Simulation summary

compound & symmetry & case & method & remark & result \\
\hline
orthorhombic Co$_{2}$TaV$_{3}$ & Fmm2 & - & MACE-MPA-0 (machine-learned potential) & - & ΔH$_{f}$ -0.10 eV/atom \\
Nb3V3Pt2 & R32 & (10-10) surface, 6.1 Å film & DFT (r2SCAN) & - & average nearest-neighbor distance ⟨d$_{NN}$⟩ 2.533 Å; slab thickness between the outermost nuclei 4.842 Å; smallest interatomic separation 2.431 Å \\
hexagonal In$_{2}$Se & P6$_{3}$/mmc & - & DFT (r2SCAN) & - & DOS near E$_{F}$ (about ±0.4 eV) 0.273 states/eV per atom \\
cubic Ba$_{3}$CaO$_{4}$ & Pm$\bar{3}$m & - & rigid-ion Morse (force field) & - & G$_{VRH}$ 32.70 GPa; Young's modulus (Voigt–Reuss–Hill average) 83.51 GPa; isotropic Poisson ratio (VRH) 0.277; isotropic aggregate V$_{P}$ 4.364 km/s; transverse wave speed c$_{T}$ in a polycrystalline solid 2.424 km/s; elastic Debye temperature θ$_{D}$ 299.9 K \\
orthorhombic CCrN$_{2}$Ti$_{2}$ & Immm & (010)-oriented surface, d$_{slab}$ = 8.3 Å & hybrid DFT (HSE06) & - & WF 3.81 eV \\
monoclinic Ga$_{2}$In$_{3}$P$_{2}$Sb$_{3}$ & Cm & neutral antisite Ga on the P sublattice (next to 4 In), 30-atom cell, chemical potentials of the pure elements & AM05 & doubtful: it includes the strain energy of another functional's geometry & defect formation enthalpy ΔH$_{f}$ 1.58 eV \\
tetragonal Al$_{4}$InN$_{5}$ & I$\bar{4}$ & Ge atom occupying a N lattice site (next to 3 Al and 1 In), substituted fraction x = 1/20 & DFT-PBEsol & - & net spin magnetisation per cell 1 μ_B; highest spin moment of any atom 0.218 μ_B \\
Hf2Ti3Al2C3 & R-3m & neutral Al-on-Ti antisite (6-fold site), 40-atom cell, from the pure elements & DFT-PBEsol & - & defect formation enthalpy ΔH$_{f}$ 3.01 eV \\